Compound & Space group & System & Theory & Result \\
\hline
SnInPd6 & Fm-3m & - & WC & N(E) within ~0.2 eV of EF 0.645 states/eV per atom \\
AuIn2 & Fm-3m & -1.6% uniaxial strain along [111] & AM05 & N(E) within ~0.2 eV of EF 0.343 states/eV per atom; average electron speed at the Fermi level 11.84 10⁵ m/s; elastic strain energy 1.159 meV per atom; σ (uniaxial, tension positive) -1.158 GPa \\
In2NiAgAu2 & C2 & (010) in-plane biaxial strain of +3%, no out-of-plane cell relaxation & PBEsol & N(E) within ~0.2 eV of EF 0.463 states/eV per atom; elastic strain energy 21.32 meV per atom; average in-plane stress (tensile positive) 5.854 GPa \\
Ti2Te & P6_3/mmc & - & PBEsol & N(E) within ~0.2 eV of EF 0.644 states/eV per atom \\